DFT results

Compound & Symmetry & System & Method & Result \\
\hline
Mo2Sn3Ge & Fmm2 & - & PBEsol+DMFT & largest lasting moment of a d shell in the paramagnet 0.134 μB; largest instantaneous moment of a d shell 1.740 μB; mass enhancement of the quasiparticles 1.106 \\
Sc3Pd2Ga3Si & P-62m & on the lattice of Sc3Pd2Al3Si & PBEsol+DMFT & largest lasting moment of a d shell in the paramagnet 0.004 μB; largest instantaneous moment of a d shell 0.758 μB; mass enhancement of the quasiparticles 1.003 \\
orthorhombic Sn$_3$NiN & Cmcm & - & PBEsol+DMFT & largest lasting moment of a d shell in the paramagnet 0.041 μB; largest instantaneous moment of a d shell 0.958 μB; mass enhancement of the quasiparticles 1.087 \\
orthorhombic Fe$_3$GaGe$_2$ & Cmmm & - & PBEsol+DMFT & largest lasting moment of a d shell in the paramagnet 1.294 μB; largest instantaneous moment of a d shell 2.058 μB; mass enhancement of the quasiparticles 3.281 \\
tetragonal TiAgZnGa & P4mm & - & PBEsol+DMFT & largest lasting moment of a d shell in the paramagnet 0.249 μB; largest instantaneous moment of a d shell 1.690 μB; mass enhancement of the quasiparticles 1.221 \\
cubic Ti$_6$Ga$_2$O & Fm$\bar{3}$m & - & PBEsol+DMFT & largest lasting moment of a d shell in the paramagnet 0.129 μB; largest instantaneous moment of a d shell 1.642 μB \\
tetragonal Ba$_2$CoAgC & P4/mmm & - & PBEsol+DMFT & largest lasting moment of a d shell in the paramagnet 0.692 μB; largest instantaneous moment of a d shell 1.492 μB; mass enhancement of the quasiparticles 1.768 \\
trigonal K$_2$CrO$_2$ & P$\bar{3}$m1 & - & PBEsol+DMFT & largest lasting moment of a d shell in the paramagnet 2.973 μB; largest instantaneous moment of a d shell 3.100 μB \\
Nb$_2$GaC MAX phase & P6$_3$/mmc & - & PBEsol+DMFT & largest lasting moment of a d shell in the paramagnet 0.068 μB; largest instantaneous moment of a d shell 1.694 μB; mass enhancement of the quasiparticles 1.082 \\
tetragonal MnPdCuGe$_2$ & I$\bar{4}$m2 & - & PBEsol+DMFT & largest lasting moment of a d shell in the paramagnet 3.753 μB; largest instantaneous moment of a d shell 3.856 μB \\
orthorhombic BiCuO$_4$ & Cmmm & - & PBEsol+DMFT & largest lasting moment of a d shell in the paramagnet 0.329 μB; largest instantaneous moment of a d shell 0.988 μB; mass enhancement of the quasiparticles 1.522 \\
tetragonal Mn$_2$Ge & I4/mmm & - & PBEsol+DMFT & largest lasting moment of a d shell in the paramagnet 2.078 μB; largest instantaneous moment of a d shell 2.730 μB \\